Computed values

At the r²SCAN level, SrPa<sub>4</sub>O<sub>10</sub> [I4/mmm, no. 139] shows an average volume per atom of 13.7 Å³ per atom.